Formula, Space group, System, experiment, Functional, Result
FeTe2, C2/m, "double counting: fixed, bands: r2scan, kelvin: 600", "FeTe2 (marcasite, Pnnm): band gap = 0.92 eV (polycrystal, thermal gap, from data above 600 K)", "r2SCAN+DMFT at 600 K with a fixed double counting, paramagnetic", band gap of the paramagnetic state from DMFT 0.0 eV
NbVN2, P63/mmc, "double counting: fixed, bands: r2scan, kelvin: 600", -, "r2SCAN+DMFT at 600 K with a fixed double counting, paramagnetic", "band gap of the paramagnetic state from DMFT 0.0 eV; max. long-lived local moment mz (DMFT, PM phase) 0.93 Bohr magnetons"
Ti4Mn4AlH2, Cmcm, "double counting: fixed, bands: r2scan, kelvin: 600", -, "r2SCAN+DMFT at 600 K with a fixed double counting, paramagnetic", "band gap of the paramagnetic state from DMFT 0.0 eV; max. long-lived local moment mz (DMFT, PM phase) 1.35 Bohr magnetons; highest DMFT-calculated instantaneous local moment along the quantization axis 2.35 Bohr magnetons"
C14 Laves phase NbFe2, P6_3/mmc, "double counting: fixed, bands: pbesol, kelvin: 600", -, "PBEsol+DMFT at 600 K with a fixed double counting, paramagnetic", "band gap of the paramagnetic state from DMFT 0.0 eV; DMFT quasiparticle mass enhancement m*/mb 1.87; Sommerfeld parameter γ per f.u. in dynamical mean-field theory (DMFT) 19.5 mJ/(mol K²); max. long-lived local moment mz (DMFT, PM phase) 0.78 Bohr magnetons; highest DMFT-calculated instantaneous local moment along the quantization axis 2.00 Bohr magnetons"